DFT results

## tetragonal ZrAl₂SrO₆ [P4/mmm], at p = 6 GPa
r2SCAN results
hole mass (harmonic mean over directions): 0.796 m_e

## rhombohedral Co₃RuSi₄ [R3]
PBE results
volume: 11.6 Å³ per atom

## cubic perovskite PbKCl₃
vdW-DF-cx results
volume: 34.7 Å³ per atom

## W3MoS7Se [P3m1], +1% biaxial strain in the (0001) plane
PBE+D3(BJ) results
remark: doubtful
mean electronic relative permittivity: 12.29

## tetragonal ZnMg₂O₃ [I4/mmm], +1.6% [100] uniaxial strain
LDA results
volume: 9.3 Å³ per atom

## hexagonal caesium bismuthide [P6₃/mmc]
r2SCAN results
energy of formation: -0.43 eV per atom

## hexagonal RhLi [P6̄m2], -3% (0001) biaxial strain
LDA results
remark: without LO-TO splitting
top optical phonon: 475 cm⁻¹

## BaPtF6 [R-3]
PBE results
energy of formation: -2.38 eV per atom